DFT results

Task: estimate the PBEsol result for Cu₂YSi₂ [I4/mmm, no. 139] (under an applied pressure of 16 GPa).
Answer: density of states within about 0.2 eV of the Fermi energy 0.221 states/eV per atom